Calculated properties

With DFT (LDA), we obtain for rhombohedral RhAg2KF6 (space group R-3, rhombohedral) (remark: doubtful: it includes the strain energy of another functional's geometry) a ΔHf of -1.6 eV per atom.

Calculations on tetragonal RbO4Cl (space group I-42m, tetragonal) with DFT-r2SCAN yield a ΔHf of -0.7 eV per atom. Experimentally, RbO4Cl (orthorhombic, Pnma) has a formation enthalpy of -0.7504 eV/atom (298 K).

With DFT-HSE06, we obtain for hexagonal MnTe2 (manganese ditelluride) (space group P6_3/mmc, hexagonal) (remark: not the ground state; doubtful: it includes the strain energy of another functional's geometry) a ΔHf of -0.3 eV per atom. When MnTe2 (cubic, Pa-3) is measured, the formation enthalpy is -123.4 kJ/mol (298 K).

With AM05, we obtain for tetragonal CdZnRuTi3 (space group I4/mmm, tetragonal) (remark: doubtful: it includes the strain energy of another functional's geometry) a ΔHf of -0.3 eV per atom.

With rVV10, we obtain for trigonal Zr4HfS3Se7 (space group P3m1, trigonal) a ΔHf of -1.4 eV per atom.

Calculations on cubic RhRuTi2 (space group Fm-3m, cubic) with RPA@r2SCAN yield a ΔHf of -0.7 eV per atom.

Calculations on cubic In2SrBaO6 (space group Fm-3m, cubic) with SOGGA yield a ΔHf of -1.8 eV per atom.

Calculations on orthorhombic CuPS (space group Pnma, orthorhombic) with vdW-DF3-opt2 (remark: doubtful: it includes the strain energy of another functional's geometry) yield a ΔHf of -0.3 eV per atom.

Calculations on orthorhombic Zn2Zr3Hf5Mg2 (space group Imm2, orthorhombic) with DFT-PBEsol yield a ΔHf of -0.1 eV per atom.

With DFT-PBEsol, we obtain for cubic IrPbRbH6 (space group F-43m, cubic) a ΔHf of -0.2 eV per atom.

With DFT-r2SCAN, we obtain for triclinic Al2Au2Se3S (space group P1, triclinic) a ΔHf of -0.6 eV per atom.

With DFT-HSE06, we obtain for hexagonal MoSnS2Se2 (space group P-6m2, hexagonal) (remark: doubtful: it includes the strain energy of another functional's geometry) a ΔHf of -0.4 eV per atom.

With MACE-MPA-0 (machine-learned potential), we obtain for triclinic TaLa2KS4O2 (space group P-1, triclinic) a ΔHf of -2.2 eV per atom.

Calculations on tetragonal Al4Ca (space group I4/mmm, tetragonal) with DFT-PBEsol yield a ΔHf of -0.2 eV per atom.

Calculations on tetragonal SnAlRe (space group P4/nmm, tetragonal) with DFT-PBEsol yield a ΔHf of 0.0 eV per atom.

With optB86b-vdW, we obtain for rhombohedral SnGeBi2Se5 (space group R3m, rhombohedral) a ΔHf of -0.4 eV per atom.